Calculated properties

| formula | symmetry | case | method | remark | activation energy for net-transport (non-tracer) diffusion of Al along the c axis at 300 °C [eV] | log₁₀(D_c / cm² s⁻¹) for net Al transport at 100 °C (non-tracer) | log₁₀(D_c / cm² s⁻¹) for net Al transport at 300 °C (non-tracer) | log₁₀(D_c / cm² s⁻¹) for net Al transport at 400 °C (non-tracer) |
|---|---|---|---|---|---|---|---|---|
| Al8Mo3 | C2/m | stoichiometric crystal, cell with β = 101° | RPBE + transition-state theory with r2SCAN vibrations | the same calculation in r2SCAN missed its lab check on diffusion in compounds; a lower path may exist | 2.94 | -41.9 | -28.0 | -24.2 |